Simulation summary

formula, system, theory, remark, A(¹¹B) principal value (smallest in magnitude) [MHz], principal ¹¹B hyperfine coupling constant with the second-largest absolute value [MHz], principal ¹¹B hyperfine coupling constant with the largest absolute value [MHz], core contribution to A_iso(¹¹B) [MHz]
hexagonal boron nitride, "missing N atom paired with a missing B atom (v_N–v_B), at the measured lattice, charge -1, spin 1/2, about C2v symmetry, nucleus: B with 3 N at 1.40 to 1.50 Å, 1.4 Å from the atom with the most spin, mean of 2 alike", DFT-HSE06, in a test radical the isotropic part was over 25% off the all-electron value, 6.57, 9.17, 23.7, 0.21